Simulation summary

Calculations on N on O's site in rutile GeO2 [P42/mnm] (charge 0, spin 1/2, about C2v symmetry, nucleus: O with 3 Ge at 1.86 to 1.91 Å, 2.89 Å from the atom with the most spin, mean of 2 alike) with PBEsol on HSE06 geometries yield an isotropic part of the ¹⁷O hyperfine tensor of 2.26 MHz, an electron–nuclear dipolar coupling constant T for ¹⁷O (A∥ = A_iso + 2T) of 0.28 MHz, a ¹⁷O quadrupolar coupling constant CQ of 7.60 MHz and a net spin within the atom's Voronoi cell of -0.003 electrons. With PBE0-D3(BJ)//ωB97X-D3(BJ), we obtain for the gas-phase dissociative ionization e⁻ + TaF5(SMe2) → TaF4(SMe2) + F⁺ + 2 e⁻ (remark: not checked against measurements) a thermodynamic threshold energy at 0 K of 23.51 eV. Calculations on CH3N(CH2)CH3(ads) → CH3N(CH2)CH2(ads) + H(ads) on RhAl(110) with mixed Al/Rh termination with optB88-vdW//rev-vdW-DF2 (remark: the same calculation in rev-vdW-DF2 missed its lab check) yield an activation energy from the adsorbed reactant of 0.87 eV. Calculations on H adatom layer on the (211) face of rhodium (A = 1.07 nm²) with rev-vdW-DF2 yield a WF at 20.6 per nm² of 5.53 eV, an average net Bader charge on each adsorbate at 20.6 nm^-2 of -0.10 e, a WF at 22.5 per nm² of 5.49 eV, an average net Bader charge on each adsorbate at 22.5 nm^-2 of -0.10 e, a WF at 23.4 per nm² of 5.37 eV and an average net Bader charge on each adsorbate at 23.4 nm^-2 of -0.09 e.